{"compound": "oxygen interstitial near the heterointerface of an amorphous HfO2 film on amorphous In2O3", "system": "host a-HfO2, depth from interface 1: 3.1 Å, bonded neighbors: 3 Hf at q = 0, 3 Hf at q = -2", "method": "hybrid DFT (HSE06)", "remark": "one site in one model; a metastable level; includes a wider rearrangement of the stack; the defect moves or rebonds away from this site; not converged with the cell's size; its depth differs with its charge; this method missed its lab check", "trap energy ET − EV for the -1/-2 transition, with respect to the a-In2O3 valence band [eV]": 0.71, "separation between the amorphous In2O3 conduction-band edge and the -1/-2 trap level, EC − Et [eV]": 1.33, "trap energy ET − EV for the -1/-2 transition, with respect to the a-HfO2 valence band [eV]": 0.97, "separation between the amorphous HfO2 conduction-band edge and the -1/-2 trap level, EC − Et [eV]": 4.58}